Computed values

Task: estimate the r2SCAN meta-GGA result for $\mathrm{Zr_{Ti}}$ in TiSi$_2$ (titanium disilicide) (#70) (a < b < c) (remark: not checked against measurements).
Answer: E$_f$ − E$_f$,min for Zr sites, Ti-rich limit bounded by zero native defect formation energy 0.00 eV, E$_f$ − E$_f$,min for Zr sites, Si-rich limit bounded by zero native defect formation energy 0.00 eV and ΔE$_f$ relative to the most stable Zr site (midpoint chemical potentials) 0.00 eV

Task: estimate the RPBE result for $\mathrm{Zr_{Mo}}$ in MoSi$_2$ (molybdenum disilicide) (#139) (remark: not checked against measurements).
Answer: E$_f$ − E$_f$,min for Zr sites, Mo-rich limit bounded by zero native defect formation energy 2.53 eV, E$_f$ − E$_f$,min for Zr sites, Si-rich limit bounded by zero native defect formation energy 0.00 eV and ΔE$_f$ relative to the most stable Zr site (midpoint chemical potentials) 0.00 eV

Task: estimate the RPBE result for $\mathrm{Zr_{Ni}}$ in NiSi (nickel monosilicide) (#62) (remark: not checked against measurements).
Answer: E$_f$ − E$_f$,min for Zr sites, Ni-rich limit bounded by zero native defect formation energy 2.40 eV, E$_f$ − E$_f$,min for Zr sites, Si-rich limit bounded by zero native defect formation energy 0.00 eV and ΔE$_f$ relative to the most stable Zr site (midpoint chemical potentials) 0.52 eV

Q: What does RPBE give for $\mathrm{Zr_{Al}}$ in NiAl (nickel monoaluminide) (#221) (remark: not checked against measurements)?
A: The E$_f$ − E$_f$,min for Zr sites, Ni-rich limit bounded by zero native defect formation energy is 0.00 eV, the E$_f$ − E$_f$,min for Zr sites, Al-rich limit bounded by zero native defect formation energy is 0.00 eV and the ΔE$_f$ relative to the most stable Zr site (midpoint chemical potentials) is 0.00 eV.

Q: What does DFT (PBEsol) give for $\mathrm{Zr_{Al}}$ in RuAl (ruthenium aluminide) (#221) (remark: not checked against measurements)?
A: The E$_f$ − E$_f$,min for Zr sites, Ru-rich limit bounded by zero native defect formation energy is 0.00 eV, the E$_f$ − E$_f$,min for Zr sites, Al-rich limit bounded by zero native defect formation energy is 0.00 eV and the ΔE$_f$ relative to the most stable Zr site (midpoint chemical potentials) is 0.00 eV.

Task: estimate the RPBE result for off-center Zr on Al's site in CuAl2 (I4/mcm) (remark: not checked against measurements; a host atom left its site as it relaxed).
Answer: E$_f$ − E$_f$,min for Zr sites, Cu-rich limit bounded by zero native defect formation energy 0.00 eV, E$_f$ − E$_f$,min for Zr sites, Al-rich limit bounded by zero native defect formation energy 0.00 eV and ΔE$_f$ relative to the most stable Zr site (midpoint chemical potentials) 0.00 eV